Simulation summary

Calculations on Fe$_{3}$Mn$_{2}$ in Fmmm with PBEsol yield a maximum first-shell bond length around iron of 2.422 Å.

With r2SCAN, we obtain for LaYH6O6 in P-6 (+2.4% biaxial strain in the (0001) plane) a directionally averaged hole effective mass (harmonic mean) of 1.104 mₑ, a total energy per atom referenced to zero strain of 3.002 meV atom⁻¹ and a ⟨σ$_{∥}$⟩ (tension positive) of 2.465 GPa.